Calculated properties

unfunctionalized (10-10) face of ZnO in the wurtzite structure, O atom (in ClMoO2; bonded to Mo) of the adsorbed product of the step MoO2Cl2 → MoO2Cl* + Cl*, at a coverage of 0.75/nm²
functional: HSE06 ΔSCF on r2SCAN+rVV10 geometries
remark: its lab check passed, but had no case like this; the product may have lower forms; less sure, as electrons probably drifted into a level that the hole pulls down
O 1s binding energy (referenced to the vacuum level of the adsorbate-free surface, calibrated to one measured line): 536.68 eV
O 1s CLS relative to the substrate component: 1.31 eV

freestanding (101)-oriented Hf0.5Zr0.5O2 thin film 8 cation layers thick, cut from the ferroelectric orthorhombic Pca2_1 phase, polar c axis, alternating Hf/Zr planes, 3 × (O → 2 F) per 37 Å² surface cell on each side
functional: r2SCAN+rVV10
remark: not checked against measurements; the k-mesh can miss a band edge
ionization potential (IP) on the positive-polarization side: 8.87 eV
ionisation energy at the polarisation's negative face: 9.82 eV
depth of the conduction band minimum below the vacuum level of the positive polar face: 4.49 eV
electron affinity (negative polarization face): 5.45 eV
calculated band gap (counting any surface states): 4.38 eV

OH-terminated amorphous HfO2 (6.7 OH nm⁻²), full inhibitor layer of 1-hexyne (bound by BuCCH + OH* → C6H9* + H2O), inhibitor coverage 5.0 nm⁻² (molecules), 1.19 nm² cell
functional: r2SCAN+rVV10
remark: one patch of a glass that a learned potential made; the full layer is unfavourable at 200 °C and 100 Pa
largest opening diameter after removal of the most weakly bound molecule: 2.6 Å
vdW surface coverage fraction: 0.97
diameter of the largest gap in the layer: 1.2 Å
⟨z_top⟩ of the adsorbed molecules relative to the surface: 5.5 Å

gas-phase dissociative ionization e⁻ + AsH(OMe) → AsH + OCH3⁺ (rearranged) + 2 e⁻
functional: ωB97M-V//ωB97X-D3(BJ)
remark: not checked against measurements
thermochemical threshold E_th(0 K): 9.93 eV